Calculated properties

Y6P3TeSe2 in #2 | r2SCAN+SOC | density of states within about 0.4 eV of the Fermi level: 0.321 states/eV per atom
RuInO4 in P2/c, (001) surface, 5.2 Å film | r²SCAN (remark: not the ground state) | electron affinity: 5.5 eV
MgTi4O8 in F-43m, (001) surface, 8.4 Å film | PBEsol+DMFT | largest lasting moment of a d shell in the paramagnet: 0.355 μB | largest instantaneous moment of a d shell: 1.335 μB | mass enhancement of the quasiparticles: 1.527
Zn4Si3GeO12 in P-1 | GGA-PBEsol | formation energy: -2.0 eV/atom